## monoclinic Sc2LuLaO6 (Pm, #6)
mBJ results
remark: doubtful
directionally averaged hole effective mass (harmonic mean): 3.422 m_e